CaAgScS3 (P21/m) was studied in DFT (r2SCAN), where its rms displacement of Ag along the a axis at 298 K equals 0.256 Å, its root mean square displacement (RMSD) of Ag along the crystallographic b axis at 298 K equals 0.230 Å, its √⟨u_c²⟩ of Ag at 298 K equals 0.123 Å, its rms displacement of Ca along the a axis at 298 K equals 0.115 Å, its root mean square displacement (RMSD) of Ca along the crystallographic b axis at 298 K equals 0.097 Å and its √⟨u_c²⟩ of Ca at 298 K equals 0.127 Å.

MnF2 (Pa-3) was studied in r2SCAN+U, where its single-axis rms displacement u_rms (Mn, 0 K) equals 0.046 Å and its single-axis rms displacement u_rms (F, 0 K) equals 0.065 Å.

Within DFT (r2SCAN), cubic W3Ti (Fm-3m) is found to have an rms Fermi velocity of 0.65 ×10⁶ m/s, an electron–phonon coupling-weighted log-average phonon energy ħω_log of 18 meV, a coupling-weighted RMS phonon energy of 22 meV, a product λ⟨ω²⟩ of electron-phonon coupling strength and mean-square phonon energy of 180 meV², an energy below which phonons contribute 50% of the EPC constant λ of 19 meV and a high-energy cut-off of the phonon spectrum of 38 meV.

Within DFT (r2SCAN), cubic ZrHfBa2O6 (Fm-3m) (temperature: 300 K) is found to have a frequency below which phonons contribute 50% of κ_L of 119 cm-1 and a frequency below which phonons contribute 90% of κ_L of 290 cm-1.

orthorhombic ScCuSrTe2Se (Cmcm) was studied in r2SCAN and r2SCAN+rVV10, where its low-frequency dielectric constant equals 19.

Within DFT (r2SCAN), half-Heusler RhHfAs (remark: signs depend on the cell's orientation) is found to have a piezoelectric modulus e14 of 0.27 C/m2.

monoclinic GeTa2O6 (Cc) was studied in DFT (r2SCAN), where its C11 equals 218 GPa, its C12 equals 82.8 GPa, its C13 equals 58.3 GPa, its C22 equals 219 GPa, its C23 equals 97.4 GPa and its C33 equals 218 GPa.

Within HSE06 with spin–orbit coupling, rhombohedral Sc2Se3 (R-3) is found to have an intrinsic thermopower at 900 K with a scattering rate proportional to the density of states of 872 μV/K.